Computed values

Crystal, Symmetry, Theory, Remark, Energy of mixing from ZnS and HgS in the P63mc structure [meV/atom]
ZnHg3S4, P63mc, HSE06, doubtful: it includes the strain energy of another functional's geometry, 7.298
ordered Zn0.75Hg0.25S, "P63mc, hexagonal", vdW-DF2, doubtful: it includes the strain energy of another functional's geometry, 15.74
ordered Zn0.5Hg0.5S, "Pmc21, orthorhombic", Stillinger-Weber (force field), -, 11.28